Calculated properties

Q: What does LAK give for Sc substituting for W in WTaTe4 (P-6m2) (11.1% Sc)?
A: The density of states within about 0.4 eV of the Fermi level is 0.422 states/eV per atom.

Q: What does DFT (PBE) give for neutral antisite Lu on the Ir sublattice (LuIr) in rhombohedral Lu2IrAgBi2 (R3m) (24-atom simulation cell)?
A: The density of states within about 0.4 eV of the Fermi level is 0.390 states/eV per atom.

Q: What does DFT (PBE) give for tetragonal TiNbCN (I-4m2)?
A: The density of states within about 0.4 eV of the Fermi level is 0.348 states/eV per atom.

Q: What does DFT (PBE) give for neutral antisite Si on the Ni sublattice (SiNi) in rhombohedral FeNiSi4 (R-3m) (24-atom simulation cell)?
A: The density of states within about 0.4 eV of the Fermi level is 0.369 states/eV per atom.

Q: What does DFT (PBEsol) give for trigonal B3N2P (P3m1)?
A: The density of states within about 0.4 eV of the Fermi level is 0.059 states/eV per atom, the shear modulus (Hill average) is 189.5 GPa, the Young's modulus (Hill average) is 455.1 GPa, the elastic constant C11 is 464.9 GPa, the elastic constant C12 is 76.37 GPa and the elastic constant C13 is 146.2 GPa.

Task: estimate the revPBE result for Zr-site Ta (TaZr) in monoclinic ordered Zr0.5Ti0.5Si (P2_1/m) (25% Ta substitution).
Answer: density of states within about 0.4 eV of the Fermi level 0.370 states/eV per atom

Q: What does GFN1-xTB (tight binding) give for the neutral vacancy (VGe) (site 1 of 2) in R8 Ge (32-atom simulation cell)?
A: The density of states within about 0.4 eV of the Fermi level is 0.268 states/eV per atom.

Task: estimate the DFT (PBE) result for trigonal TaNbN (P31m).
Answer: density of states within about 0.4 eV of the Fermi level 0.395 states/eV per atom